1. ordered NbMo$_{0.5}$W$_{0.5}$PtAl$_{5}$ (Fmm2, orthorhombic): PET-OMat-S (machine-learned potential) polycrystalline shear wave velocity 3.347 km/s, Debye temperature from elastic wave velocities 443.2 K
2. V$_{4}$Mo$_{2}$MnFe intermetallic (Pmm2, orthorhombic): PBEsol polycrystalline shear wave velocity 3.529 km/s, Debye temperature from elastic wave velocities 503.7 K
3. ordered Mo$_{1.5}$W$_{0.5}$OsTe$_{4}$ (P1, triclinic): PET-OMAD-S (machine-learned potential) polycrystalline shear wave velocity 1.536 km/s, Debye temperature from elastic wave velocities 175.5 K
4. Fe4Pd3Pt2 (Imm2): EAM (force field) polycrystalline shear wave velocity 2.156 km/s, Debye temperature from elastic wave velocities 306.0 K